First-principles data

Within DFT-r2SCAN, the rock-salt SSn(100) surface in Fm-3m (SSn-terminated, with SSn beneath) is found to have a γ_surf of 0.14 J/m². A N substitutional on O (NO) in In4O9Sc2 in P-3c1 (site 12g at 0.04 0.36 0.92) was studied in DFT-HSE06 (remark: further charges may be stable), where its trap level E_t − E_v (+3/0) equals 1.34 eV, its trap depth E_c − E_t (+3/0) equals 2.67 eV, its trap level E_t − E_v (0/-1) equals 2.14 eV and its trap depth E_c − E_t (0/-1) equals 1.87 eV. the AgFeS2(101) surface in I-42d (S-terminated, with Fe beneath, from the bulk band edges) was studied in DFT-r2SCAN, where its ionization energy equals 6.34 eV. Within r²SCAN with HSE06 band edges, a missing P atom (VP) in P4RuSi4 in P1 (site 1a at 0.16 0.02 0.32) is found to have a zero-phonon line for electron capture in charge state +1 of 1.15 eV, a d_FC (electron capture, initial charge state +1) of 0.32 eV, an average phonon energy ⟨ħω⟩ for electron trapping at a defect of charge +1 of 27 meV, a Huang–Rhys factor S (lower bound, electron capture, q = +1) of 12.0, a classical energy barrier to non-radiative electron capture by the defect in charge state +1 of 0.52 eV and an emission maximum assuming radiative electron capture by a center of charge +1 of 0.82 eV. Within r²SCAN+rVV10, the ordered Mg0.2Hg0.8S(10-10) surface in P3m1 (Mg2Hg3S5-terminated, with Hg5S5 beneath and, on the other side, Hg5S5-terminated, with Mg2Hg3S5 beneath) is found to have a mean specific surface energy of 0.39 J/m² and an azimuthally averaged mean surface stress (tensile > 0) of 0.1 N/m. Within DFT-r2SCAN, the LaNiPRhSb(100) surface in P4/nmm (LaNiPRhSb-terminated, with LaNiPRhSb beneath) is found to have a scalar surface stress ½ Tr f (positive if tensile) of 2.2 N/m. Within DFT-r2SCAN, the (10-11) surface of Zr5Al4 in P63/mcm (ending in half a plane of ZrAl over Zr) is found to have a work function of 3.86 eV. the AlAuSe2(211) surface in P42/m (Al-terminated, with Se beneath) was studied in r²SCAN+rVV10, where its change in distance of the outermost Al atoms from the slab midplane on relaxation equals -0.75 Å.